Within r2SCAN, Ti$_4$TaCo$_3$ (space group #123) is found to have a mean atomic volume of 14.0 A^3/atom.

BaCaZnIn (space group #216) was studied in PET-OMat-S (machine-learned potential), where its longitudinal sound velocity v$_l$ (polycrystalline) equals 3.133 km s⁻¹, its isotropic aggregate V$_S$ equals 1.716 km s⁻¹ and its Debye temperature from elastic constants equals 178.7 K.

Within r2SCAN, TiCo$_2$Al$_2$ (space group #139) (remark: doubtful) is found to have a formation energy of -0.34 eV per atom.

Within PBEsol, ordered Hf$_{0.5}$Ti$_{0.5}$C (space group #59) is found to have an electron-phonon resistivity at 300 K of 15.9 μΩ·cm.